Calculated properties

formula & space group & system & method & remark & result \\
\hline
zinc blende Si$_{0.5}$Ge$_{0.5}$ & - & (F$_{\mathrm{i}}$–O$_{\mathrm{i}}$) defect complex, an ordered alloy, in its lowest form at each charge & DD-r²SCAN & not checked against measurements & minimum principal component of the elastic dipole tensor, charge state +1, Fermi level at the valence band maximum (positive for expansion) 7.2 eV; elastic dipole P$_{mid}$ (intermediate eigenvalue, positive for outward expansion of the crystal), charge +1, E$_F$ = VBM 13.2 eV; elastic dipole tensor, max. principal value (q = +1, E$_F$ at VBM, > 0 for expansion) 17.0 eV \\
4H-SiC & P63mc & interstitial Ca, in the lowest form on its migration path & HSE06 & a rival form or path lies close; not checked against measurements & minimum principal component of the elastic dipole tensor, charge state +2, Fermi level at the valence band maximum (positive for expansion) 18.4 eV; elastic dipole P$_{mid}$ (intermediate eigenvalue, positive for outward expansion of the crystal), charge +2, E$_F$ = VBM 32.4 eV; elastic dipole tensor, max. principal value (q = +2, E$_F$ at VBM, > 0 for expansion) 32.4 eV \\
monoclinic HfO$_2$ & - & Ni$_{\mathrm{i}}$, in the lowest form on its migration path & PBEsol & not checked against measurements & lowest principal elastic dipole moment at charge 0 (positive sign: defect expands the lattice) 3.9 eV; intermediate eigenvalue of the elastic dipole tensor in charge state 0 (positive for lattice expansion) 5.4 eV; P$_1$ in the 0 charge state (elastic dipole principal values ordered P$_1$ ≥ P$_2$ ≥ P$_3$, positive for dilatation of the crystal) 12.0 eV \\
β-N$_4$Si$_3$ & - & (V$_{\mathrm{Si}}$–H$_{\mathrm{i}}$) defect complex, in its lowest form at each charge & HSE06 & not checked against measurements & minimum principal component of the elastic dipole tensor, charge state -3, Fermi level at the valence band maximum (positive for expansion) 2.6 eV; elastic dipole P$_{mid}$ (intermediate eigenvalue, positive for outward expansion of the crystal), charge -3, E$_F$ = VBM 9.6 eV; elastic dipole tensor, max. principal value (q = -3, E$_F$ at VBM, > 0 for expansion) 12.9 eV \\